First-principles data

Formula	Symmetry	Theory	Remark	Result
Cr3Si-type Mo₃Pt	-	DFT (LDA)	doubtful	DOS within ~0.2 eV of EF 0.878 states/eV per atom
cubic CsHgCl₃	Pm-3m	DFT-PBEsol	-	lowest optical phonon frequency at Γ (imaginary shown as negative) 36.41 1/cm